First-principles data

At the DFT (r2SCAN) level, an O atom (bonded to 2 In, 1 Ga and 1 Zn at 1.88 to 2.37 Å) in a-InGaZnO (In:Ga:Zn = 4:2:3) (defect-free, quenched sample 3) (remark: such values missed their lab check; a learned potential made the glass) shows a ¹⁷O C_Q of -2.10 MHz and a quadrupole asymmetry parameter η of 0.68.
At the PBE0-D3(BJ) level, the gas-phase reaction Al(N(CH3)2)(C2H5)2 → AlH(N(CH3)2)(C2H5) + C2H4 (remark: the same calculation in ωB97M-V missed its lab check on main-group barriers) shows an enthalpy barrier at 298 K for one step of 152.5 kJ/mol and a one-step entropy of activation (298 K, 1 bar) of -9 J/(mol K).
According to DFT (r2SCAN), polar orthorhombic (Pca21) Hf0.5Zr0.5O2 ((011) film at -2% biaxial strain, one quasi-random Hf16Zr16O64 cell) (remark: not checked against measurements) has an a of 5.161 angstrom, a lattice parameter b of 5.056 angstrom and a cell parameter c of 5.068 angstrom.
According to rev-vdW-DF2, Al(N(CH3)2)2(Me-amd) adsorbed on Al-terminated θ-CuAl2(001) (Me-amd: N,N'-dimethylacetamidinate) has an intramolecular C–C bond length of the adsorbed species of 1.53 angstrom.
At the DFT (r2SCAN) level, SiC (P63mc) (4H polytype, in biaxial tension in (0001), equal strains in the plane, free along its normal) shows a mean in-plane true stress σ_∥ (biaxial ε = 12%) of 43.4 GPa, a mean in-plane true stress σ_∥ (biaxial ε = 14%) of 45.9 GPa, a mean in-plane true stress σ_∥ (biaxial ε = 16%) of 47.6 GPa, a mean in-plane true stress σ_∥ (biaxial ε = 18%) of 48.5 GPa, a mean in-plane true stress σ_∥ (biaxial ε = 20%) of 48.7 GPa and a mean in-plane true stress σ_∥ (biaxial ε = 22%) of 48.5 GPa.
At the transition-state theory on r²SCAN+rVV10 level, the reaction Si-O + HF → Si-F + H-O of one molecule with one Si-O bond in porous organosilicate glass (SiCOH) with a CH3:Si ratio of 2:3 (Si₂₇C₁₈O₄₅H₅₄ model) (at one 1.62 Å bond picked as typical, with the attacked Si bonded to 3 O and 1 C, and the leaving O to 2 Si at an angle of 139° to the bond) (remark: not checked against measurements; the glass is a bond-switching model; the highest of 2 saddles; rough, as the saddle's unstable mode wasn't resolved; no tunnelling or back reaction) shows a pre-exponential factor including the ZPE term at 25 °C (log10 of the value in s⁻¹) of 12.2, a log10 of the first-order rate constant in s⁻¹ at 400 °C for a molecule adjacent to the bond of 1.3, a log10 per-bond rate (s⁻¹, equilibrated with 1 bar of gas, 400 °C) of -1.7, a pre-exponential factor including the ZPE term at 400 °C (log10 of the value in s⁻¹) of 11.9, a log10 of the first-order rate constant in s⁻¹ at 900 °C for a molecule adjacent to the bond of 5.7 and a log10 per-bond rate (s⁻¹, equilibrated with 1 bar of gas, 900 °C) of 1.4.
According to B3LYP-D4/C-PCM with no outer waters, [In(OH)(H₂O)₅]²⁺ dissolved in water (octahedral, singlet) has a d(O–H) of the most positively charged hydrogen of 0.973 angstrom, a vibrational zero-point energy of 356.5 kJ/mol and a coordination number of indium of 6.
At the PBE0-D3(BJ) level, the gas-phase reaction Ba(acac)2 + H2O → Ba(OH)(acac) + Hacac (acac: acetylacetonato) (remark: not checked against measurements) shows a reaction enthalpy at 298 K of 99.6 kJ/mol and a ΔS_rxn at 298 K and 1 bar of 44 J/(mol K).
According to hybrid DFT (HSE06), polar orthorhombic (Pca21) ZrO₂ with Ni on 9.38% of the cation sites and compensating vacancies on 4.69% of the O sites (stress-free, one quasi-random Zr29Ni3O61 cell, single domain, axis 1 the long one and 3 along the polarization as counted from fluorite) (remark: not checked against measurements) has a piezoelectric stress constant e33 of -0.67 C m⁻², a piezoelectric stress constant e31 of -0.54 C m⁻², a piezoelectric stress constant e32 of -1.28 C m⁻², a piezoelectric stress constant e15 of 0.09 C m⁻² and a piezoelectric stress constant e24 of 0.71 C m⁻².
According to r²SCAN ΔSCF, an O atom (neighbours Zn at 1.85 Å (which has 3 O), Zn at 1.90 Å (4 O), Zn at 1.94 Å (4 O); 2.81 Å from the defect) at an O vacancy (charge 0; the missing O was bonded to 1 In, 1 Ga and 1 Zn; nearest metals Ga at 1.7 Å, In at 1.8 Å, Zn at 2.5 Å, Zn at 3.3 Å and Zn at 3.5 Å) in a-InGaZnO (In:Ga:Zn = 1:3:6) (remark: not checked against measurements; a learned potential made the glass) has an O 1s chemical shift in binding energy, referenced to the average of all O sites in the defect-free film of -0.30 eV.
According to r²SCAN-D4//ωB97X-D3(BJ), the H₂O⁺ + W(CO)₄ + 2e⁻ fragmentation channel of gas-phase W(CO)₄(OH₂) under electron impact (remark: not checked against measurements) has a 0 K thermochemical threshold energy of 13.53 eV.
According to r²SCAN ΔSCF, a Zn atom (neighbours O at 1.94, 1.97, 1.99 and 2.09 Å; nearest metal Zn at 2.94 Å; 2.28 Å from the defect) at interstitial H (charge +1; as a hydroxyl; nearest metals Zn at 2.3 Å, Zn at 2.3 Å, Zn at 2.5 Å, Zn at 2.5 Å and In at 2.6 Å) in a-InZnO (In:Zn = 1:3) (remark: not checked against measurements; a learned potential made the glass; without the cell's charged background, about 0.2 eV higher per unit of positive charge) has a Zn 2p chemical shift in binding energy, referenced to the average of all Zn sites in the defect-free film of 0.38 eV.
According to ωB97M-V//ωB97X-D3(BJ), electron-impact ion-pair formation from gas-phase SiH₂F₂ giving SiH₂F⁺ and F⁻ (remark: not checked against measurements) has a 0 K thermochemical threshold energy of 11.44 eV.
At the harmonic transition-state theory on optB88-vdW//rev-vdW-DF2 level, the elementary step *OH → *H + *O on the N/Ti-terminated (100) surface of TiN (remark: the same calculation in rev-vdW-DF2 missed its lab check on barriers) shows a lg(k_fwd/s⁻¹) at 200 °C of 1.0, a lg(k_fwd/s⁻¹) at 300 °C of 2.9, a lg(k_fwd/s⁻¹) at 400 °C of 4.2 and a log10 k_b (s⁻¹ per site, unit coverages) at 300 °C of 6.2.
According to scalar-relativistic PBE0, an isolated system of one neutral cadmium atom and one neutral rhenium atom (lowest electronic state found, head-on collision, by centre-of-mass energy) (remark: not checked against measurements) has a r_min at 300 eV of 0.975 angstrom, a r_min at 1000 eV of 0.737 angstrom and a r_min at 3000 eV of 0.543 angstrom.
At the vdW-DF2 level, acetylacetone (enol) adsorbed on bare CoSi2(111), ending in a Si-Co-Si trilayer (coverage 0.91 per nm², intact) (remark: not checked against measurements) shows an adsorption energy (negative if bound) of 0.04 eV.
According to r²SCAN molecular dynamics, one impact of a neutral 25 eV Ar atom on bare Si0.5Ge0.5(100), with buckled dimers (p(2×2)) (incident along the normal, aimed at a point 0.1 Å from the middle of the widest gap between the top atoms, on a line that passes 0.51 Å from Ge 2.9 Å below the top and 1.52 Å from Ge 4.3 Å below the top, slab at 0 K) (remark: one trajectory, not a mean) has a d_max(Ar) below the top atom of the target (negative above it) of 1.75 angstrom, a closest-approach distance r_min of the projectile to any germanium atom of 1.64 angstrom, a closest-approach distance r_min of the projectile to any silicon atom of 2.16 angstrom, a highest recoil energy among the slab's silicon atoms of 2.93 eV and a highest recoil energy among the slab's germanium atoms of 8.10 eV.
According to binary-encounter-Bethe (BEB) theory on Hartree-Fock orbitals with an ωB97M-V threshold, gaseous Ti(OEt)2 (name: diethoxotitanium) (remark: not checked against measurements; Hartree-Fock's electronic state may differ from DFT's) has an electron-impact TICS at 8 eV of 0.233 Å², an electron-impact TICS at 10 eV of 0.517 Å², an electron-impact TICS at 12 eV of 0.913 Å², an electron-impact TICS at 15 eV of 2.34 Å², an electron-impact TICS at 20 eV of 5.86 Å² and an electron-impact TICS at 30 eV of 11.3 Å².
At the DFT (r2SCAN) level, an O atom (bonded to 2 Ga and 1 Zn; 2.94 Å from the defect) at interstitial H (charge +1; as a hydroxyl; nearest metals In at 2.4 Å, In at 2.6 Å, Ga at 2.9 Å, In at 3.0 Å and Ga at 3.1 Å) in InGaZnO₄ (amorphous) (remark: not checked against measurements; a learned potential made the glass; without the cell's charged background, about 0.2 eV higher per unit of positive charge; with the core hole its sign may differ) shows a ΔE_B(O 1s, initial state) with respect to the pristine-film O average of 0.51 eV and an initial-state O 1s core-level shift (CLS) from the same atom's binding energy in the pristine structure of 0.07 eV.
According to CCSD(T)//PBE0-D3(BJ), the gas-phase reaction GaH2(NEtMe) → GaH3 + MeN=CHMe (remark: not checked against measurements) has a one-step enthalpic barrier at 298 K of 146.4 kJ/mol.
At the transition-state theory on rev-vdW-DF2//r²SCAN+rVV10 level, RuO4 adsorbed on a full inhibitor layer of hexanethiol (bound by HexSH → C6H13S* + ½ H2; 6.1 per nm²), less one molecule per cell, on bare Cu(111) surface (1.48 nm² cell) (remark: not checked against measurements; with estimated vibrations) shows an Arrhenius E_a for molecular desorption at 250 °C of 2.32 eV, a log10 of the rate coefficient for molecular desorption in s⁻¹ at 150 °C of -10.6, a log10 of the rate coefficient for molecular desorption in s⁻¹ at 250 °C of -5.3 and a log10 of the rate coefficient for molecular desorption in s⁻¹ at 350 °C of -1.7.
At the LC-ωPBE-D3(BJ)/SMD//B3LYP-D4 level, Si–O bond cleavage in SiF₃-OSi(OH)F₂ (a cluster model of SiO₂) by HF in aqueous solution (3 further explicit waters, etchant at 1 mol/L, associative path) (remark: this method missed its lab check) shows a TS4 free energy referenced to the infinitely separated reactants (Si–O bond rupture and H transfer, 25 °C) of 9.8 kJ/mol and a Gibbs free energy of the product complex relative to the separated reactants at 25 °C of 6.0 kJ/mol.
At the r²SCAN+rVV10 level, antipolar orthorhombic (Pbca) ZrO2 with Mg on 3.12% of the cation sites and compensating vacancies on 1.56% of the O sites (clamped to the polar phase's (001) plane at +1% biaxial strain, in its own lowest orientation, one quasi-random Zr31MgO63 cell) (remark: not checked against measurements) shows a total energy difference with respect to the Pca2_1 ferroelectric film of -14.2 meV per formula unit.
At the hybrid DFT (HSE06) level, Zr on Al's site in alpha-Al2O3 (R-3c) (charge -1, spin 1, about C3 symmetry, nucleus: O with 4 Al at 1.84 to 2.00 Å, 3.2 Å from the atom with the most spin, mean of 3 alike) shows a ¹⁷O isotropic hyperfine coupling constant of -6.04 MHz, a ¹⁷O anisotropic hfi parameter (A∥ − a)/2 of -0.76 MHz, a quadrupolar coupling constant χ of oxygen-17 of 2.23 MHz, a η of 0.45, a net spin within the atom's Voronoi cell of 0.022 electrons and a site-projected net spin of s character (PAW sphere) of 0.001 electrons.